compound  space group  system  theory  result
trigonal Sc6C  P-31m  -  PBEsol  E_form -0.14 eV atom⁻¹
monoclinic Hf2Zr2Se7Te  Pm  uniaxial strain ε = -0.75% along [100]  B3PW91  calculated smallest direct gap 0.908 eV